the reaction Si2H6* + F* → SiH3SiH2* + HF* on Ru(0001) precovered with 11.8 F per nm² (1.02 nm² cell) was studied in harmonic transition-state theory on RPBE//rev-vdW-DF2 (remark: an adsorbed state may be short-lived; only an estimate, as no saddle converged), where its log10 of the reverse rate constant in s⁻¹ at 300 °C, per site at unit coverages equals -7.7.